DFT results

crystal  system  method  remark  free-surface minus interface segregation energy per solute atom (Rice-Wang, negative = embrittling), with the solute at its as-cleaved surface site [eV]
Fe segregated at the Σ9 (114)[1-10] symmetric tilt grain boundary in bcc Mo  one solute atom per 0.84 nm²  GGA-PBEsol  only its sign in r2SCAN was checked against measurements  0.46